We ran r2SCAN on Ta2Al3 (space group Fdd2) and found that its interband ε2 (3 eV) is 18 and its interband ε2 (5 eV) is 13.
When DyAg5F8 (space group I-4) is calculated with HSE06 (remark: 4f levels left out), the calculated least direct gap is 2.71 eV.
We ran r²SCAN+U on SrMnCr2O8 (space group P-3m1) and found that its magnetisation is 0.33 T.
When Hf6GeBi2 (space group P-62m) is calculated with r2SCAN, the unscreened plasma energy of free electrons is 1.91 eV, the lowest plasmon is 17.51 eV, the sunlight absorbed by an opaque piece is 45 %, the daylight through a 10 nm film is 18 %, the width of hyperbolic range is 0.00 eV and the mean interband ε2 from 800 to 2500 nm is 32.